Calculated properties

With a mean-field microkinetic model on r²SCAN+rVV10//rev-vdW-DF2 (worse than guessing on published processes), we obtain for Cu(P(CH3)3)(acac)/H2O2 thermal ALD of Cu on Cu(111) (doses: 10 Pa for 2 s then 100 Pa for 10 s, with 5 s purges, acac: acetylacetonate) (remark: this model missed its lab check; the model has no sink for the precursor's carbon, so any that stays limits growth; saturation is unsure, as dense layers rebuild the surface; self-limited growth, with solid C favoured; growth that counts as self-limited may still rise with the dose) a net Cu growth per cycle (200 °C) of 8.3 atoms/nm².